r2SCAN run on B solute at the bcc W Σ3 (110) twist boundary, interstitial segregant, 1.17 atoms/nm² of boundary finished: shortest B-W distance = 2.08 Å, Bader charge of the B solute = -1.29 e, expansion normal to the boundary, relative to the clean one = 0.06 Å